Calculated properties

tetragonal CdTl2GeTe4 (321) (I-42m) by r2SCAN meta-GGA => surface energy 0.24 J/m²
AgCd2AlSe4 (I-42m), (110) surface by r2SCAN+rVV10 => surface energy 0.52 J/m²
tetragonal aluminum molybdenum oxide (Al2MoO6) (P42/mnm), (110) slab by r2SCAN+U => surface energy 0.82 J/m²
hexagonal close-packed Zr (11-21) by r2SCAN meta-GGA => surface energy 1.84 J/m² [observed: Zr (α (hcp), P63/mmc): mean surface energy = 1.9 J/m²]
NiTiTeO6 (P42nm), (100) surface by r2SCAN meta-GGA => surface energy 1.19 J/m²
Y7V8SbO32 (I-4), (100) surface by r2SCAN meta-GGA (remark: perhaps lowered by a distortion) => surface energy 1.31 J/m²
hexagonal Mn3Ir intermetallic (P63/mmc), (0001) slab by r2SCAN meta-GGA => surface energy 1.76 J/m²
Mg4CdTe5 (I-4), (121) surface by r2SCAN meta-GGA => surface energy 0.50 J/m²
orthorhombic strontium copper germanide (Sr3Cu4Ge4) (Immm), (114) slab by r2SCAN meta-GGA => surface energy 0.84 J/m²
monoclinic bismuth indium telluride (BiIn3Te3) (Cm), (20-1) slab by r2SCAN+rVV10 => surface energy 0.40 J/m²
monoclinic barium vanadium oxide (BaV4O9) (P2/c), (100) slab by r2SCAN+U (remark: may be polar) => surface energy 0.88 J/m²
orthorhombic calcium magnesium silicide (CaMgSi) (Pnma), (102) slab by r2SCAN+rVV10 => surface energy 1.08 J/m²
orthorhombic Y3Cu2Ga9 intermetallic (Immm), (001) slab by r2SCAN meta-GGA => surface energy 1.15 J/m²
HfSe2Br2 (C2/m), (111) surface by r2SCAN+rVV10 => surface energy 0.24 J/m²
monoclinic CdCu2GeTe2S2 (001) (C2) by r2SCAN meta-GGA => surface energy 0.40 J/m²
La2Zr2O7 (Fd-3m), (331) surface by r2SCAN+rVV10 => surface energy 1.44 J/m²
tetragonal Sc4TaRu5 intermetallic (P4/mmm), (111) slab by r2SCAN meta-GGA => surface energy 2.37 J/m²
cubic vanadium carbide (V8C7) (P4332), (100) slab by r2SCAN meta-GGA => surface energy 1.89 J/m²
orthorhombic potassium ruthenium oxide (K2RuO4) (Pnma), (210) slab by r2SCAN meta-GGA (remark: perhaps lowered by a distortion) => surface energy 0.32 J/m²
tetragonal niobium sulfide (Nb21S8) (I4/m), (310) slab by r2SCAN+rVV10 => surface energy 2.10 J/m²
monoclinic K2TeS3 (023) (P21/c) by r2SCAN meta-GGA => surface energy 0.16 J/m²
In8Ru(PF6)7F6 (P-1), (10-1) surface by r2SCAN meta-GGA => surface energy 0.11 J/m²
orthorhombic silver zinc indium telluride (AgZnInTe3) (C2221), (021) slab by r2SCAN+rVV10 => surface energy 0.46 J/m²
orthorhombic hafnium titanium nitride (HfTi2N4) (Cmcm), (011) slab by DFT (PBEsol) => surface energy 1.95 J/m²
orthorhombic GeSeS (011) (I212121) by r2SCAN meta-GGA => surface energy 0.45 J/m²
hexagonal Lu2In intermetallic (P63/mmc), (21-30) slab by r2SCAN meta-GGA => surface energy 1.12 J/m²
hexagonal LaNi3Cu2 intermetallic (P6/mmm), (10-10) slab, NSP calculation by DFT (PBEsol) => surface energy 1.80 J/m²
orthorhombic ZrAsTe (010) (Immm) by r2SCAN+rVV10 => surface energy 0.58 J/m²
orthorhombic Ti5Al2Sn intermetallic (Fmmm), (131) slab by r2SCAN meta-GGA => surface energy 1.81 J/m²
orthorhombic YMnIr intermetallic (Imma), (121) slab by r2SCAN meta-GGA => surface energy 1.74 J/m²
trigonal barium chromium oxide (Ba5Cr5O14) (P-3m1), (10-10) slab by r2SCAN meta-GGA => surface energy 0.88 J/m²
tetragonal ZrTiZn2 intermetallic (P4/mmm), (103) slab by r2SCAN meta-GGA => surface energy 2.08 J/m²